DFT results

compound  space group  case  functional  remark  electron affinity χ [eV]
HgCd2S2Se(11-20)  P3m1, No. 156  8.4 Å slab  PBE+D4  -  4.43
InAlS3  Cm  sheet, 3 layers  r2SCAN+D4  doubtful  5.57
In2NP(11-20)  P3m1, No. 156  3.9 Å slab  r2SCAN meta-GGA  -  3.66
In3PAsSb(100)  Imm2, No. 44  8.9 Å slab  DFT (PBE)  -  4.10
WSTe  P-3m1, No. 164  sheet, 1 layer thick  r2SCAN meta-GGA  doubtful  4.50
Al2TeSe  R3m, No. 160  sheet, 2-layer slab  HSE06 hybrid DFT  -  3.71
beryllium palladium fluoride (BePdF6)  R-3, No. 148  (11-20) surface plane, 4.8 Å slab  DFT (PBE)  -  8.70
CsGaS2-mC16(001)  -  11.0 Å slab  DFT (PBE)  -  2.59